monoclinic Ag8GaAl2 (010) in P2_1/m
functional: r2SCAN
surface energy: 0.89 J/m²

AgCd in Pm-3m, (221) surface
functional: r2SCAN
surface energy: 0.93 J/m²